## amorphous SiO2 containing 1.4 free OH per nm², ligand transfer O* + SiF4 → O-SiF3* + F*, which hands F to a top Si atom (originally bonded to 4 O), 1.45 nm² cell
HSE06-D3(BJ)//r2SCAN+rVV10 results
remark: not checked against measurements; one patch of a glass that a learned potential made; the site is in a strained three-membered ring; the surface is metastable, as it has a lower form
activation barrier (from the adsorbed state): 0.98 eV
transition-state energy (relative to the separated reactants): 0.54 eV
reverse barrier: 2.44 eV
overall barrier (largest rise from any state to a later one): 0.98 eV

## α-Ga2O3 (R-3c) with Ge on 6.25% of the Ga sites (2.6×10²¹ cm⁻³), periodic array of neutral dopants, at the undoped r2SCAN lattice, no spin-orbit coupling
HSE06 on r2SCAN geometries results
remark: this method missed its lab check
theoretical change in the band gap on doping (between the host-like band edges): -0.407 eV

## Si-H bond of SiF3-H broken by aqueous HF2⁻ in the presence of NH4⁺, 3 further explicit waters, etchant at 1 mol/L, its parts already together, associative path
DLPNO-CCSD(T)/CBS//B3LYP-D4 plus ωB97M-V/SMD solvation results
remark: this method missed its lab check; rough, as its top isn't a saddle
Gibbs energy barrier at 25 °C (largest rise from the reactants or any minimum reached first): 37.0 kJ/mol
log10 of the Eyring rate per bond in s⁻¹ (25 °C, 1 mol/L of preassociated etchant): 6.3

## Ga-site vacancy close to the interface of SiO2 on the polar Al0.25Ga0.75N faces, 1.2 Å into the Al0.25Ga0.75N from interface 2, the N face, (000-1), of Al0.25Ga0.75N against SiO2, at a site bonded to 4 N, Fermi level at the VBM of Al0.25Ga0.75N, against α-Ga
HISS results
remark: one site in one model; includes a wider rearrangement of the stack; not converged with the cell's size; a hybrid's energy for a metal is a doubtful reference; not checked against measurements
formation energy (charge +2): 1.65 eV
formation energy (charge +1): 3.85 eV
formation energy (charge 0): 6.35 eV

## Ru(0001) with a (2×2) O adlayer at quarter-monolayer coverage in hcp hollows, band of the umbrella of CH3 bonded to N (mixed with the antisymmetric deformation of CH3 bonded to N; 8 modes per cell) at the reacting site after the step Ti(NMe2)4 → Ti(NMe2)3* + NMe2*, 1.0 nm² cell
PBEsol results
remark: not checked against measurements; the product may have lower forms
infrared intensity (per cell, field normal to the surface): 1.0 km/mol

## the reaction Al(CH3)Cl* → Al(CH3)* + Cl* on Al-terminated Ni2Al3(10-11)
optB88-vdW//rev-vdW-DF2 results
remark: the same calculation in rev-vdW-DF2 missed its lab check
activation barrier from the adsorbed reactant: 0.04 eV

## bare monoclinic ZrO2(001), ordered monolayer of the amine C12H27N (R-NH2 → RNH2*, R = dodecyl), 2.48 molecules per nm², 2 per cell
rev-vdW-DF2 results
remark: not checked against measurements; the surface may rebuild to a lower form; includes a rearrangement of the surface
reaction energy per molecule (from the uncoated surface and the gas, negative if favourable): -2.41 eV
reaction energy per area (from the uncoated surface and the gas, negative if favourable): -6.0 eV/nm²

## Ge(100)-(2×1), with one I on each dimer atom, etch step Cl2(g) → Cl (on a further I) + Cl (on the site's own Ge), with none of the surface's bonds parted, and I-I formed (the first reaction of Cl2 near the Ge-Ge dimer bond of (*Ge)2(*GeI)GeI), 1.28 nm² cell
transition-state theory on HSE06-D3(BJ)//r2SCAN+rVV10 results
remark: r2SCAN+rVV10 missed its lab check on barriers; a lower path may exist; another bond may react more easily
log10 of the rate of crossing the barrier in s⁻¹ (from the gas at 1 Torr, per free site, 25 °C): -14.8
log10 of the rate of crossing the barrier in s⁻¹ (from the gas at 1 Torr, per free site, 250 °C): -7.7
log10 of the rate of crossing the barrier in s⁻¹ (from the gas at 1 Torr, per free site, 600 °C): -3.8
log10 of the rate constant of crossing the barrier in s⁻¹ (from the adsorbed state, 25 °C): -8.8
log10 of the rate constant of crossing the barrier in s⁻¹ (from the adsorbed state, 250 °C): -0.2
log10 of the rate constant of crossing the barrier in s⁻¹ (from the adsorbed state, 600 °C): 4.4

## copper [Fm-3m], Ni_Cu–F_Cu defect pair, 108-site supercell
r²SCAN results
remark: this method missed its lab check on indium's pairs in Cu and Ag
binding energy (of the most stable configuration found, positive if they attract): 0.003 eV

## ordered Ga0.75Al0.25P [P-43m], Mn(Ga), an ordered alloy
r2SCAN with HSE06 band edges results
remark: this method missed its lab check
highest stable charge: 1 e
lowest stable charge: -1 e

## gas-phase ligand exchange TaCp(CO)4 + Al(CH3)3 → Ta(CH3)(CO)4 + Al(CH3)2Cp
ωB97X-D3(BJ) results
Ta-C distance (new bond in the first product): 2.21 Å
Ta-C Mayer bond order (new bond in the first product): 0.98
Hirshfeld charge on the Ta in the first product: 0.39 e
Al-C distance (new bond in the second product): 2.26 Å
Al-C Mayer bond order (new bond in the second product): 1.88
Hirshfeld charge on the Al in the second product: 0.50 e

## Ga on Ta's site in amorphous Ta39Al14N47, mean over sites
r²SCAN results
remark: not checked against measurements; a learned potential made the glass; some hops don't start from their lowest state; sites were chosen for an easy hop of the host's atom
binding energy to a neighbouring Ta vacancy (positive if they attract): -0.14 eV
barrier to hop into a neighbouring Ta vacancy: 0.16 eV
activation energy of the vacancy hop relative to Ta's own (barrier difference less binding): -1.37 eV